DFT results

## zinc- and zirconium-codoped wurtzite GaN, with 8.33% and 8.33% of cation sites occupied, respectively, (0001) film, +2% biaxial strain, one Ga₄₀Zn₄Zr₄N₄₈ SQS, single-domain
DFT-r2SCAN results
remark: the same calculation in r2SCAN+rVV10 missed its lab check
piezoelectric charge constant d33,f of a clamped film, perpendicular to the film plane: 4.80 pm/V

## Cd-doped wurtzite ZnO with Cd on 8.33% of cation sites, (0001) film, +2% biaxial strain, one Zn₄₄Cd₄O₄₈ SQS, single-domain
DFT-r2SCAN results
remark: the same calculation in r2SCAN+rVV10 missed its lab check
piezoelectric charge constant d33,f of a clamped film, perpendicular to the film plane: 9.59 pm/V

## tin-doped Hf₀.₅Zr₀.₅O₂ in the polar Pca2_1 phase, Sn on 6.25% of cation sites, coherently strained (111) film, -2% biaxial, disorder represented by one Hf₁₅Zr₁₅Sn₂O₆₄ quasirandom cell, single ferroelectric domain, 1-axis long, 3-axis parallel to the fluorite-referenced polarization
r2SCAN+rVV10 results
remark: not checked against measurements
piezoelectric charge constant d33,f of a clamped film, perpendicular to the film plane: -3.14 pm/V

## polar orthorhombic (Pca21) Hf0.5Zr0.5O2 with N on 3.12% of the anion sites and compensating vacancies on 1.56% of the O sites, (111) film at 0% biaxial strain, one quasi-random Hf16Zr16O61N2 cell, single domain, axis 1 the long one and 3 along the polarization as counted from fluorite
DFT-r2SCAN results
remark: not checked against measurements
piezoelectric charge constant d33,f of a clamped film, perpendicular to the film plane: -1.82 pm/V

## polar orthorhombic (Pca21) Hf₀.₅Zr₀.₅O₂ with La on 12.5% of the cation sites and Mo on 6.25% of the cation sites, at zero stress, single quasirandom Hf₁₃Zr₁₃La₄Mo₂O₆₄ supercell without domain walls, tensor axes: 1 long axis, 3 along P (P = 0 in fluorite)
DFT (LDA) results
remark: not checked against measurements
film piezoelectric modulus d33,f under substrate clamping, along c: -5.53 pm/V

## polar orthorhombic (Pca21) ZrO₂ with Y on 6.25% of the cation sites and V on 6.25% of the cation sites, at zero stress, single quasirandom Zr₂₈Y₂V₂O₆₄ supercell without domain walls, tensor axes: 1 long axis, 3 along P (P = 0 in fluorite)
DFT-HSE06 results
remark: not checked against measurements; the polar phase is strongly distorted; functionals disagree widely
film piezoelectric modulus d33,f under substrate clamping, along c: -0.83 pm/V

## tin-doped ZrO₂ in the polar Pca2_1 phase, Sn on 6.25% of cation sites, coherently strained (001) film, +2% biaxial, disorder represented by one Zr₃₀Sn₂O₆₄ quasirandom cell, single ferroelectric domain, 1-axis long, 3-axis parallel to the fluorite-referenced polarization
DFT-PBEsol results
remark: not checked against measurements
piezoelectric charge constant d33,f of a clamped film, perpendicular to the film plane: -7.21 pm/V